Computed values

HSE06 predicts that monoclinic Sc4BBr2Cl3 in C2/m has a calculated VBM–CBM gap of 0.00 eV.

r2SCAN gives monoclinic IrYLa in C2/m a calculated VBM–CBM gap of 0.00 eV.

HSE06 predicts that CuMnScSe3 in P21/m has a calculated VBM–CBM gap of 1.16 eV.

HSE06 predicts that rhombohedral AlCo5O8 in R-3m has a calculated VBM–CBM gap of 3.37 eV.

HSE06 predicts that tetragonal MnCuS2 in I-42d has a calculated VBM–CBM gap of 0.00 eV.

HSE06 predicts that hexagonal Zn3YAs3 in P6_3/mmc has a calculated VBM–CBM gap of 0.70 eV.

HSE06 gives KNa3Au2Bi2 in Pm a calculated VBM–CBM gap of 0.71 eV.

r2SCAN predicts that orthorhombic Al4Fe8C in Pmm2 has a calculated VBM–CBM gap of 0.00 eV.

r2SCAN gives rhombohedral PtRh3Ni3 in R-3 a calculated VBM–CBM gap of 0.00 eV.

HSE06 gives Tl2CrHf2S6 in C2/m a calculated VBM–CBM gap of 1.20 eV.

HSE06 gives trigonal Pb2Tl2Ge2O7 in P-3m1 a calculated VBM–CBM gap of 3.53 eV.

HSE06 gives triclinic C8H20N14Ni in P-1 a calculated VBM–CBM gap of 2.27 eV.

HSE06 predicts that orthorhombic GdC6N9 in Cmcm has a calculated VBM–CBM gap of 4.74 eV.

HSE06 gives orthorhombic Hg2RbF5 in Cmcm a calculated VBM–CBM gap of 3.07 eV.

HSE06 predicts that trigonal SnTlNaBr6 in P-31c has a calculated VBM–CBM gap of 2.30 eV.

r2SCAN predicts that monoclinic AlCu11La in C2/m has a calculated VBM–CBM gap of 0.00 eV.

HSE06 gives Ta3WSe8 in Cm a calculated VBM–CBM gap of 0.00 eV.

HSE06 predicts that Sc6As2TeSe3 in C2/m has a calculated VBM–CBM gap of 0.00 eV.

HSE06 gives monoclinic InCu2SeS2 in Cc a calculated VBM–CBM gap of 0.00 eV.

HSE06 gives monoclinic CrScCsCl6 in C2 a calculated VBM–CBM gap of 3.26 eV.

HSE06 gives cubic RuFr2Br6 in Fm-3m a calculated VBM–CBM gap of 1.40 eV.

HSE06 gives Tl2VF6 in C2/m a calculated VBM–CBM gap of 3.05 eV.

r2SCAN predicts that tetragonal AgCaSrBa in P4mm has a calculated VBM–CBM gap of 0.00 eV.

HSE06 predicts that triclinic Ti3Mn3Sb2O16 in P1 has a calculated VBM–CBM gap of 2.22 eV.